DFT results

- tetragonal Pr3Ta2N6 in I4/mmm: r2SCAN modulus of elasticity in shear 92 GPa, modulus of elasticity in tension 236 GPa
- monoclinic TiNb2C2 in C2/m: r2SCAN modulus of elasticity in shear 112 GPa, modulus of elasticity in tension 285 GPa
- YNi2In in Pmma: r2SCAN+rVV10 modulus of elasticity in shear 50 GPa, modulus of elasticity in tension 128 GPa
- monoclinic NbVCl6 in P2/m: r2SCAN+U+rVV10 modulus of elasticity in shear 13 GPa, modulus of elasticity in tension 32 GPa
- monoclinic K2SrCd2O4 in C2/m: r2SCAN modulus of elasticity in shear 27 GPa, modulus of elasticity in tension 70 GPa
- monoclinic SrMnF5 in C2/c: r2SCAN+U modulus of elasticity in shear 21 GPa, modulus of elasticity in tension 58 GPa
- Mn2As2O7 in C2/m: r2SCAN+U modulus of elasticity in shear 43 GPa, modulus of elasticity in tension 114 GPa
- Ba4Nb3O10 in I4/mmm: r2SCAN modulus of elasticity in shear 74 GPa, modulus of elasticity in tension 190 GPa
- tetragonal V4Zn5 in I4/mmm: r2SCAN modulus of elasticity in shear 59 GPa, modulus of elasticity in tension 150 GPa
- hexagonal Ti10Ga3Sb3 in P-62m: r2SCAN modulus of elasticity in shear 63 GPa, modulus of elasticity in tension 162 GPa
- cubic Au2TiAl in Fm-3m: OFR2 modulus of elasticity in shear 24 GPa, modulus of elasticity in tension 70 GPa
- rhombohedral RbSbTe2 in R-3m: r2SCAN+rVV10 modulus of elasticity in shear 17 GPa, modulus of elasticity in tension 44 GPa
- monoclinic Al4SiO8 in P21: r2SCAN modulus of elasticity in shear 89 GPa, modulus of elasticity in tension 228 GPa
- Mg2Al2Te2S3 in P-3m1: r2SCAN+rVV10 modulus of elasticity in shear 22 GPa, modulus of elasticity in tension 54 GPa
- scheelite-type europium(II) molybdate: r2SCAN+U+rVV10 modulus of elasticity in shear 39 GPa, modulus of elasticity in tension 100 GPa
- B20 manganese monogermanide: r2SCAN modulus of elasticity in shear 58 GPa, modulus of elasticity in tension 138 GPa
- triclinic La3PN5 in P-1: r2SCAN+rVV10 modulus of elasticity in shear 38 GPa, modulus of elasticity in tension 103 GPa
- Zn2Si2AsP3 in C2: r2SCAN modulus of elasticity in shear 57 GPa, modulus of elasticity in tension 141 GPa
- RhRuO4 in Cmmm: r2SCAN modulus of elasticity in shear 109 GPa, modulus of elasticity in tension 288 GPa
- Th2Cu2Pb in Cmmm: r2SCAN modulus of elasticity in shear 31 GPa, modulus of elasticity in tension 83 GPa
- Co3Si in P63/mmc: revTPSS modulus of elasticity in shear 127 GPa, modulus of elasticity in tension 333 GPa
- Hf2TlC in P63/mmc: r2SCAN modulus of elasticity in shear 93 GPa, modulus of elasticity in tension 228 GPa
- tetragonal MgFeIr in P4mm: r2SCAN modulus of elasticity in shear 75 GPa, modulus of elasticity in tension 192 GPa
- rhombohedral Sc2HfN2 in R-3m: r2SCAN modulus of elasticity in shear 69.2 GPa, modulus of elasticity in tension 179 GPa
- orthorhombic ordered FeGa0.25Al0.75 in Pmmm: r2SCAN modulus of elasticity in shear 80 GPa, modulus of elasticity in tension 202 GPa
- monoclinic MgGaO(PO4) in C2/c: r2SCAN modulus of elasticity in shear 91.3 GPa, modulus of elasticity in tension 231 GPa
- tetragonal HfCuSiAs in P4/nmm: r2SCAN modulus of elasticity in shear 81 GPa, modulus of elasticity in tension 203 GPa
- Y2O2Te in I4/mmm: r2SCAN+rVV10 modulus of elasticity in shear 45 GPa, modulus of elasticity in tension 116 GPa
- orthorhombic LaMnSi2 in Cmcm: r2SCAN modulus of elasticity in shear 62 GPa, modulus of elasticity in tension 149 GPa
- rhombohedral HgCdTeS in R3m: r2SCAN+rVV10 modulus of elasticity in shear 13 GPa, modulus of elasticity in tension 37 GPa
- rhombohedral Ni5O8 in R-3m: r2SCAN+U modulus of elasticity in shear 75 GPa, modulus of elasticity in tension 189 GPa
- rhombohedral Rh2Zn5 in R-3m: r2SCAN modulus of elasticity in shear 53 GPa, modulus of elasticity in tension 139 GPa